Computed values

β-Ga2O3:Te (C2/m) with [Te] = 1.6×10²¹ cm⁻³ (4.17% of the Ga sites), charge-neutral periodic doping, site bonded to 6 oxygen atoms, cell fixed to the undoped r2SCAN lattice, dopant site symmetry m, no spin-orbit interaction; HSE06 on r2SCAN geometries (remark: not checked against measurements; another form is close in energy, and other methods may prefer it); calculated mean energy of the 2nd-lowest spin-majority impurity band within the band gap above the VB edge: 3.60 eV; calculated lower band edge of the next-to-lowest majority-spin impurity band in the gap, above EV: 3.44 eV; calculated E_top of the second-lowest majority-spin gap impurity band, referenced to EV: 3.69 eV; fractional occupancy of the second-lowest impurity band in the band gap, majority spin: 100 %; Te character of the second-lowest majority-spin impurity band in the band gap: 55 %; projection of the second-lowest majority-spin in-gap impurity band onto the atoms adjacent to Te: 30 %
4H-SiC (P63mc) doped with 7.6×10²⁰ cm⁻³ Be (1.56% of the C sublattice), periodic supercell, dopant charge state q = 0, k site next to 4 Si, undoped r2SCAN cell parameters, site point group 3m, SOC not included; HSE06 on r2SCAN geometries (remark: not checked against measurements; another form is close in energy, and other methods may prefer it; the valence band edge is ill-defined); calculated mean energy of the 2nd-lowest spin-majority impurity band within the band gap above the VB edge: 0.58 eV; calculated lower band edge of the next-to-lowest majority-spin impurity band in the gap, above EV: 0.52 eV; calculated E_top of the second-lowest majority-spin gap impurity band, referenced to EV: 0.75 eV; fractional occupancy of the second-lowest impurity band in the band gap, majority spin: 100 %; Be character of the second-lowest majority-spin impurity band in the band gap: 23 %; projection of the second-lowest majority-spin in-gap impurity band onto the atoms adjacent to Be: 25 %
3C-SiC (F-43m) with Zn on 3.12% of the C sites (1.5×10²¹ cm⁻³), periodic array of neutral dopants, at the undoped r2SCAN lattice, no spin-orbit coupling; TASK on r2SCAN geometries (remark: not checked against measurements; the valence band edge is ill-defined); calculated mean energy of the 2nd-lowest spin-majority impurity band within the band gap above the VB edge: 1.34 eV; calculated lower band edge of the next-to-lowest majority-spin impurity band in the gap, above EV: 1.21 eV; calculated E_top of the second-lowest majority-spin gap impurity band, referenced to EV: 1.55 eV; fractional occupancy of the second-lowest impurity band in the band gap, majority spin: 100 %; Zn character of the second-lowest majority-spin impurity band in the band gap: 28 %; projection of the second-lowest majority-spin in-gap impurity band onto the atoms adjacent to Zn: 27 %
cubic BN (F-43m) with Ge at 3.12% of the N positions and a dopant density of 2.7 × 10²¹ /cm³, neutral impurities periodically arranged on sites of 3m symmetry, undoped crystal's r2SCAN cell dimensions, no spin-orbit interaction; TASK on r2SCAN geometries (remark: not checked against measurements; another form is close in energy, and other methods may prefer it); calculated mean energy of the 2nd-lowest spin-majority impurity band within the band gap above the VB edge: 2.06 eV; calculated lower band edge of the next-to-lowest majority-spin impurity band in the gap, above EV: 1.89 eV; calculated E_top of the second-lowest majority-spin gap impurity band, referenced to EV: 2.29 eV; fractional occupancy of the second-lowest impurity band in the band gap, majority spin: 100 %; Ge character of the second-lowest majority-spin impurity band in the band gap: 33 %; projection of the second-lowest majority-spin in-gap impurity band onto the atoms adjacent to Ge: 26 %